Task: estimate the DFT (LDA) result for Sn substituting for Al (next to 2 Ag and 10 Al) in AgAl7 [Fm-3m] (1 in 28) (remark: doubtful: it includes the strain energy of another functional's geometry).
Answer: substitution energy 0.64 eV

Task: estimate the DFT (PBEsol) result for S substituting for N in Al4NPAs2 [Pmm2] (1 in 4).
Answer: substitution energy -0.50 eV

Task: estimate the SevenNet-0 (machine-learned potential) result for a C dopant on a N site (site 4 of 4) in ordered Ga0.75Al0.25N [R3m, #160] (1 out of 16).
Answer: substitution energy 3.52 eV

Q: What does DFT (PBEsol) give for a Bi dopant on a Se site (site 2 of 3) in PSe3Sr [P21/c, #14] (1 out of 24)?
A: The substitution energy is 2.11 eV.

Task: estimate the optB86b-vdW result for Sb substituting for P (site 3 of 3) in Ga3Al2P5 [C2] (1 in 15) (remark: doubtful: it includes the strain energy of another functional's geometry).
Answer: substitution energy 1.11 eV

Q: What does hybrid DFT (HSE06) give for Ga substituting for Si in MgAg2SiS4 [I-42m] (1 in 4) (remark: doubtful: a missing or small moment may come from starting with too little spin, or none)?
A: The substitution energy is 1.24 eV.

Task: estimate the PET-MAD-S 1.6 (machine-learned potential) result for Hg substituting for In (next to 5 In and 6 Pd) in PdIn [C2/m] (1 in 15).
Answer: substitution energy 0.80 eV

Task: estimate the PET-MAD-S 1.6 (machine-learned potential) result for a Zn dopant on an Al site in Al2Ga2Rh3 [R-3m, #166] (1 out of 8).
Answer: substitution energy 1.03 eV